Compound & Symmetry & Functional & Result \\
\hline
K$_{2}$AgAuO$_{4}$ & Amm2, no. 38 & DFT-r2SCAN & nearest neighbours (Ag–O) 2.00 Å; nearest neighbours (Au–O) 2.01 Å; nearest neighbours (K–O) 2.66 Å \\
TlCdPuTe$_{3}$ & Cmcm, no. 63 & r2SCAN+rVV10 & nearest neighbours (Cd–Te) 2.80 Å; nearest neighbours (Pu–Te) 3.15 Å; nearest neighbours (Tl–Te) 3.50 Å \\
K2NpIr3O12 & R-3m & DFT-r2SCAN & nearest neighbours (Ir–O) 1.90 Å; nearest neighbours (Np–O) 2.06 Å; nearest neighbours (K–O) 3.06 Å \\
ordered Cs$_{0.75}$K$_{0.25}$Cl & Cmmm, no. 65 & r2SCAN+rVV10 & nearest neighbours (K–Cl) 3.23 Å; nearest neighbours (Cs–Cl) 3.39 Å \\
C4H14O6P2Sn & P21/c & r2SCAN+rVV10 & nearest neighbours (H–C) 1.09 Å; nearest neighbours (H–P) 1.40 Å; nearest neighbours (C–O) 1.44 Å; nearest neighbours (P–O) 1.51 Å; nearest neighbours (Sn–C) 2.11 Å \\
La$_{5}$Y$_{3}$ & Cmmm, no. 65 & DFT-r2SCAN & nearest neighbours (La–Y) 3.64 Å; nearest neighbours (La–La) 3.68 Å \\
BaCuSnSb & Cmcm & r2SCAN+rVV10 & nearest neighbours (Cu–Sb) 2.61 Å; nearest neighbours (Cu–Sn) 2.71 Å; nearest neighbours (Ba–Sb) 3.58 Å \\
Ba$_{2}$CdThS$_{5}$ & Cmc2$_{1}$, no. 36 & r2SCAN+rVV10 & nearest neighbours (Cd–S) 2.46 Å; nearest neighbours (Th–S) 2.75 Å; nearest neighbours (Ba–S) 3.08 Å \\
Sc$_{4}$RhSb & P2$_{1}$/m, no. 11 & DFT-r2SCAN & nearest neighbours (Sc–Rh) 2.66 Å; nearest neighbours (Sc–Sb) 2.95 Å \\
CdV2O(PO4)2 & Pnma & r2SCAN+U & nearest neighbours (P–O) 1.49 Å; nearest neighbours (V–O) 1.91 Å; nearest neighbours (Cd–O) 2.29 Å \\
Cm$_{2}$SeF$_{4}$ & R$\bar{3}$m, no. 166 & DFT-r2SCAN & nearest neighbours (Cm–F) 2.36 Å; nearest neighbours (Cm–Se) 3.12 Å \\
Y3NiSi3 & C2/m & DFT-r2SCAN & nearest neighbours (Ni–Si) 2.38 Å; nearest neighbours (Si–Si) 2.49 Å; nearest neighbours (Y–Si) 2.92 Å \\
Tb$_{4}$N$_{2}$Te$_{3}$ & Pnna, no. 52 & r2SCAN+rVV10 & nearest neighbours (Tb–N) 2.23 Å; nearest neighbours (Tb–Te) 3.06 Å \\
Y3ZrSb5 & P63/mcm & r2SCAN+rVV10 & nearest neighbours (Zr–Sb) 2.94 Å; nearest neighbours (Sb–Sb) 3.10 Å; nearest neighbours (Y–Sb) 3.16 Å \\
RbKSn$_{2}$Br$_{6}$ & R3, no. 146 & r2SCAN+rVV10 & nearest neighbours (Sn–Br) 2.78 Å; nearest neighbours (K–Br) 3.30 Å; nearest neighbours (Rb–Br) 3.39 Å \\
C$_{5}$H$_{6}$O$_{6}$U & P2$_{1}$/c, no. 14 & r2SCAN+rVV10 & nearest neighbours (H–C) 1.09 Å; nearest neighbours (C–O) 1.25 Å; nearest neighbours (U–O) 1.77 Å \\
C8H24InPSi2 & P-1 & r2SCAN+rVV10 & nearest neighbours (C–H) 1.09 Å; nearest neighbours (Si–C) 1.87 Å; nearest neighbours (In–C) 2.18 Å; nearest neighbours (Si–P) 2.25 Å \\
InTiF4 & C2/c & r2SCAN+U & nearest neighbours (Ti–F) 1.92 Å; nearest neighbours (In–F) 2.47 Å \\
C$_{12}$H$_{7}$ClFN$_{3}$ & P$\bar{1}$, no. 2 & r2SCAN+rVV10 & nearest neighbours (C–H) 1.08 Å; nearest neighbours (C–N) 1.31 Å; nearest neighbours (N–N) 1.34 Å; nearest neighbours (C–F) 1.35 Å; nearest neighbours (C–C) 1.37 Å; nearest neighbours (C–Cl) 1.73 Å \\
Tb2FeC4 & Ibam & DFT-r2SCAN & nearest neighbours (C–C) 1.37 Å; nearest neighbours (Fe–C) 1.91 Å; nearest neighbours (Tb–C) 2.41 Å \\
Tm2Fe17C3 & R-3m & DFT-r2SCAN & nearest neighbours (Fe–C) 1.88 Å; nearest neighbours (Fe–Fe) 2.42 Å; nearest neighbours (Tm–C) 2.50 Å \\
Ba$_{2}$AgIn$_{3}$Ga$_{4}$ & P$\bar{4}$m2, no. 115 & DFT-r2SCAN & nearest neighbours (In–Ga) 2.76 Å; nearest neighbours (Ag–Ga) 2.77 Å; nearest neighbours (Ba–In) 3.60 Å \\
La3Ce2ThP6 & C2/m & r2SCAN+rVV10 & nearest neighbours (Th–P) 2.93 Å; nearest neighbours (Ce–P) 2.96 Å; nearest neighbours (La–P) 3.01 Å \\
C$_{8}$H$_{10}$Br$_{3}$NO$_{8}$Pb & P$\bar{1}$, no. 2 & r2SCAN+rVV10 & nearest neighbours (Pb–O) 2.35 Å \\